Within ωB97M-V without VV10//ωB97X-D3(BJ), gaseous TiH3Cl (name: chlorotrihydridotitanium) (remark: not checked against measurements) is found to have a mean static electronic polarizability volume α′ of 8.55 Å³.
gaseous WF(NH2) (name: amidofluorotungsten) was studied in ωB97M-V without VV10//ωB97X-D3(BJ) (remark: not checked against measurements; a ground state's spin is unsure), where its mean static electronic polarizability volume α′ equals 9.56 Å³.
Within ωB97M-V without VV10//ωB97X-D3(BJ), gaseous SiH2(OEt)2 (name: diethoxysilane) (remark: not checked against measurements) is found to have a mean static electronic polarizability volume α′ of 12.6 Å³.
Within ωB97M-V without VV10//ωB97X-D3(BJ), gaseous GaF (name: gallium monofluoride) (remark: not checked against measurements) is found to have a mean static electronic polarizability volume α′ of 4.79 Å³.